DFT-r2SCAN gives HfNb$_{2}$N$_{3}$ (#164) (external pressure of 2.5 GPa) a computed electronic band gap of 0.00 eV.
DFT-r2SCAN predicts that Ga2NP (P3m1) has an E$_{form}$ of -0.29 eV per atom.
DFT-PBE gives ScGaAl2N4 (Pm) (remark: doubtful) a harmonic average of the effective mass of holes over crystal directions of 1.496 mₑ.
PBEsol+U predicts that copper indium oxide (#156) (external pressure of 4 GPa) has a density of electronic states g(E) within roughly 0.2 eV on either side of the Fermi level of 0.330 states/eV per atom and a Fermi-surface average of v$_{F}$ of 2.111 10⁵ m/s.
GFN1-xTB (tight binding) gives AlB$_{3}$P$_{4}$ (#44) (remark: doubtful: it relaxed to a cell whose proportions differ from the given one's by over 8%) a V/N of 19.2 A^3/atom.
DFT-PBEsol predicts that Heusler TiFe$_{2}$Sn (#225) ((001) in-plane biaxial strain of +0.5%) has a theoretical density of 8.640 g/cc, an average nearest-neighbour interatomic distance of 2.590 Å, a shortest Sn–neighbor distance in the first coordination shell of 2.590 Å, a maximum first-shell bond length around tin of 2.590 Å and a strain perpendicular to the (001) plane of -0.357 %.
rev-vdW-DF2 predicts that Pb$_{2}$OS (#115) has an E$_{form}$ of -0.61 eV per atom.
SevenNet-0 (machine-learned potential) gives Sr6CN2S (P4/mmm) a V/N of 25.7 A^3/atom.
PET-OMat-S (machine-learned potential) gives SnSi2 (Fm-3m) (at 3 GPa) a H − H(Imma) of 593.3 meV/atom.
DFT-r2SCAN gives CoAg (#221) an electronic density of states at the Fermi level N(E$_{F}$) of 1.138 states/eV per atom, a Fermi-surface average of v$_{F}$ of 3.133 10⁵ m/s, a near-E$_{F}$ spin polarization of -71.69 % and a largest local magnetic moment (spin contribution) of 2.032 μB.
PBE+D3(BJ) predicts that ordered AlP$_{0.25}$As$_{0.75}$ (#8) has a lowest zone-center optical phonon frequency (negative if imaginary) of 73.76 1/cm.
PBE+D3(BJ) gives NbMoSSe$_{3}$ (#156) a theoretical density of 6.408 g/cc, an average nearest-neighbour interatomic distance of 2.520 Å, a length of lattice vector a of 3.314 Å, a c lattice constant of 12.47 Å and a mean bond length between the Nb site and its 6 nearest neighbours of 2.574 Å.